First-principles data

- NiCu₆Al (R-3m, rhombohedral), keeping the PtCu₆Al lattice: DFT-LDA avg. NN distance rNN 2.463 angstrom, avg. NN distance at the Ni site (14 neighbors) 2.639 angstrom
- LiSb2 (Cmcm), +1.5% biaxial strain in the (100) plane, other dimensions held: DFT (PBEsol) avg. NN distance rNN 2.996 angstrom, shortest Li–neighbor distance in the first coordination shell 2.940 angstrom, longest Li–neighbour distance in the first coordination sphere 3.277 angstrom
- WPtSi (Amm2, orthorhombic), keeping the WNiSi lattice: DFT (PBE) avg. NN distance rNN 2.420 angstrom, average distance from the Pt site to the atoms in its nearest-neighbour shell 2.521 angstrom
- SiTe₃S (Cm, monoclinic), keeping the GeTe₃S lattice: rev-vdW-DF2 avg. NN distance rNN 2.552 angstrom, average distance from the Si site to the atoms in its nearest-neighbour shell 2.845 angstrom
- Sr2NiMoO6 (Fm-3m), +1.5% shear strain between [001] and [110]: DFT (PBEsol) avg. NN distance rNN 2.087 angstrom, shortest Ni–neighbor distance in the first coordination shell 1.996 angstrom, longest Ni–neighbour distance in the first coordination sphere 1.997 angstrom
- PtPdGeSi (Pmc2₁, orthorhombic), keeping the PtNiGeSi lattice: DFT (PBE) avg. NN distance rNN 2.416 angstrom, avg. NN distance at the Pd site (10 neighbors) 2.634 angstrom
- ordered GeSe₀.₅Te₀.₅ (Cm, monoclinic), +2.4% shear, axes [100] and [010]: DFT (r2SCAN) avg. NN distance rNN 2.654 angstrom, shortest Se–neighbor distance in the first coordination shell 2.601 angstrom, longest Se–neighbour distance in the first coordination sphere 3.281 angstrom
- B2 NiGa (Pm-3m), on the lattice of NiAl: DFT (PBEsol) avg. NN distance rNN 2.479 angstrom, avg. NN distance at the Ga site (8 neighbors) 2.479 angstrom
- In₂ScSbSe₂Te₄, 2D sheet: DFT (PBE) avg. NN distance rNN 2.852 angstrom, thickness t measured between outermost atomic centres 7.030 angstrom, lattice parameter a 4.163 angstrom, lattice constant b 7.247 angstrom, average distance from the In site to the atoms in its nearest-neighbour shell 2.858 angstrom
- Pt4S3Se3Te2 (Pm), +4.5% uniaxial strain along [100], other dimensions held: PBE+D3(BJ) avg. NN distance rNN 2.494 angstrom, shortest Te–neighbor distance in the first coordination shell 2.643 angstrom, longest Te–neighbour distance in the first coordination sphere 2.680 angstrom
- AgYNF (P3m1, trigonal): PBE+D3(BJ) (remark: doubtful) avg. NN distance rNN 2.280 angstrom, average distance from the Y site to the atoms in its nearest-neighbour shell 2.243 angstrom
- B2 NiAl (Pm-3m), on the lattice of IrAl: DFT (PBEsol) avg. NN distance rNN 2.589 angstrom, avg. NN distance at the Ni site (8 neighbors) 2.589 angstrom
- SrMg₂CdH₈ (P-3m1, trigonal): DFT (PBE) avg. NN distance rNN 1.982 angstrom, avg. NN distance at the Cd site (6 neighbors) 1.966 angstrom
- BaMnAsBi (I-4m2, tetragonal), keeping the BaMnSbBi lattice: DFT (PBE) avg. NN distance rNN 3.048 angstrom, avg. NN distance at the As site (4 neighbors) 2.634 angstrom
- ZrNBr, sheet, +2% biaxial strain in its plane: DFT (PBEsol) avg. NN distance rNN 2.370 angstrom, thickness t measured between outermost atomic centres 6.398 angstrom, shortest Zr–neighbor distance in the first coordination shell 2.116 angstrom, longest Zr–neighbour distance in the first coordination sphere 2.168 angstrom
- NbN (Fm-3m), on the lattice of HfN: DFT (PBEsol) avg. NN distance rNN 2.245 angstrom, avg. NN distance at the Nb site (6 neighbors) 2.245 angstrom